At the optB88-vdW level, LaCo2P in Cmmm (spins ferromagnetic) shows a calculated electronic band gap of 0.0 eV.
At the QSGW level, selenium in C222_1 (uniaxially strained by -2% along [010]) shows a calculated electronic band gap of 1.9 eV. Experimentally, unstrained Se (trigonal) has a band gap of 1.8 eV (300 K, direct).